First-principles data

According to r2SCAN0, SrMg2O3 (space group Cmc21) has a magnetic moment per atom of 0.00 μB/atom. According to r2SCAN+rVV10, Li2CdGeS4 (space group #31) has a magnetic moment per atom of 0.00 μB/atom.